crystal; symmetry; method; bulk modulus [GPa]
SrAg4In8; I4/mmm; r2SCAN; 58